Simulation summary

## triclinic AuCoF6 [P-1], free-standing 2D crystal, 1 monolayer
rVV10 results
net spin moment: 0.50 μ_B/atom

## monoclinic KAs2 [C2/m]
HSE06 hybrid DFT results
theoretical minimum direct band gap: 1.161 eV

## 4H-NbSe2 [P-6m2], Zn substituting for Nb (site 1 of 3), 6.25% Zn
MS-B86bl results
remark: doubtful: the cells may differ in a second way, such as a distortion that only some of them made, so their differences needn't come from the stated change
electronic density of states near the Fermi level (within about 0.4 eV): 0.639 states/eV per atom

## rhombohedral Sn3Se4 [R-3m], neutral Se vacancy (6-fold site), 28-site supercell
r2SCAN meta-GGA results
electronic density of states near the Fermi level (within about 0.4 eV): 0.404 states/eV per atom

## tetragonal Ti2NbIn [P4/mmm]
HSE06 hybrid DFT results
theoretical energy band gap: 0.00 eV

## monoclinic Al3N2P [Cm], neutral N vacancy (site 1 of 4), 36-site supercell
DFT-LDA results
remark: doubtful
total magnetic moment per cell: 0.101 Bohr magnetons
largest single-site spin moment (m_max): 0.005 Bohr magnetons

## rhombohedral Ti3Fe8Al [R3m], neutral Ti vacancy (next to 12 Fe and 4 Ti), 36-site supercell
r2SCAN meta-GGA results
remark: doubtful
spin polarization near E_F: -1.21 %
total magnetic moment per cell: 38.8 Bohr magnetons
largest single-site spin moment (m_max): 2.193 Bohr magnetons

## triclinic Sn2Si4C3Ge3 [P1]
HSE06 hybrid DFT results
electronic density of states near the Fermi level (within about 0.4 eV): 0.156 states/eV per atom

## NaAlP2Se6, sheet
HISS results
electron affinity (EA): 3.47 eV

## monoclinic Hf6C3N2O [C2/m], (100) face, d_slab = 6.8 Å
r2SCAN+rVV10 results
theoretical energy band gap: 0.00 eV

## monoclinic SrMgAu2Ge2 [C2/m], substitutional In on the Au site, on 1 of 8 sublattice sites
r2SCAN meta-GGA results
remark: doubtful
substitutional energy: 0.85 eV

## orthorhombic tin(II) bromide [Pnma], neutral interstitial Br, 24-site supercell, μ_Sn at the Sn-rich limit
r2SCAN+rVV10 results
defect formation energy: 2.73 eV

## tetragonal Mn3Al4 [I4/mmm], neutral Al vacancy (next to 8 Al and 6 Mn), 35-site supercell
PBEsol+DMFT results
highest long-lived on-site d-electron moment in the paramagnetic (PM) phase: 1.081 Bohr magnetons
max. d-shell μ_inst: 2.226 Bohr magnetons

## trigonal Sc3RuCo2Ga3 [P31m]
HISS results
remark: doubtful: the run may have ended in a false, metastable or unconverged electronic or spin state
electronic density of states near the Fermi level (within about 0.4 eV): 0.539 states/eV per atom
spin polarization near E_F: -24.21 %
largest single-site spin moment (m_max): 1.767 Bohr magnetons

## Hf3TaFe4 [P4/mmm], neutral Hf-on-Fe antisite (14-fold site), 32-atom cell, from the pure elements
r2SCAN meta-GGA results
remark: doubtful
defect formation energy: 2.16 eV

## tetragonal Hf4Ru5Zn [P4/mmm], neutral Ru vacancy (14-fold site), pure-element reservoirs, 40-atom supercell
r2SCAN meta-GGA results
defect formation energy: 2.89 eV

## monoclinic Ba4Cu2Au [C2/m]
DFT (PBEsol) results
transverse sound velocity v_t of the polycrystalline aggregate: 1.293 km/s
elastic-constant Debye temperature T_D: 129.6 K

## TaWMo2, (010) film, about 9 Å thick (on the ordered crystal's own axes), with Ti for the outermost Mo
HSE06 hybrid DFT results
electronic density of states near the Fermi level (within about 0.2 eV): 0.809 states/eV per atom

## orthorhombic V2MoSi [Ama2], neutral Mo vacancy, pure-element reservoirs, 32-atom supercell
r2SCAN meta-GGA results
defect formation energy: 3.11 eV

## cubic Ca4Cu [Pm-3m], substitutional Li on the Cu site, on 1 of 8 sublattice sites
DFT (PBEsol) results
substitutional energy: 0.81 eV

## ZnPS3, neutral P vacancy in a sheet, 30-site supercell
r2SCAN+D3(BJ)-ATM results
remark: doubtful
electron affinity (EA): 4.72 eV

## tetragonal Ba4Ga6Al8SiGe [I-42m]
SG4 results
average volume per atom: 21.9 Å³/atom

## hexagonal Mg3Ir2PtIn3 [P-62m], (10-10) face, d_slab = 19.7 Å
TM results
vacuum work function: 4.12 eV

## orthorhombic Ba2HgAsBi [Cmc21], (100) face, d_slab = 7.2 Å
r2SCAN meta-GGA results
theoretical minimum direct band gap: 0.948 eV